First-principles data

α-cristobalite SiO2(101) with 4.9 single silanols per nm², surface O atom (bonded to Si, and to Hf of the adsorbate; 0.3 Å below the adsorbate-free surface's top heavy atom) beside the adsorbed product of the step O-H* + Hf(NEt2)4 → O-Hf(NEt2)3* + HNEt2, coverage 0.61 per nm² by r2SCAN on r2SCAN+rVV10 geometries (remark: the product may have lower forms) → ground-state Bader charge of O -1.49 e, atoms-in-molecules (AIM) charge on O with the core vacancy present and its charge counted -0.85 e